First-principles data

When Ag₃GaI₄ (Cm) (compare: mixture) is calculated with DFT (PBEsol), the E_g (PBEsol) is 1.43 eV. When DyFe₃Co₂ (P6/mmm) (compare: mixture) is calculated with DFT (PBEsol) (remark: 4f levels left out), the E_g (PBEsol) is 0.00 eV. When Re₄OsC (Pmm2) (compare: mixture) is calculated with DFT (PBEsol), the E_g (PBEsol) is 0.00 eV. We ran DFT (PBEsol) on Ta2Ni3CuGa2 (Pn-3m) (compare: mixture) and found that its E_g (PBEsol) is 0.00 eV.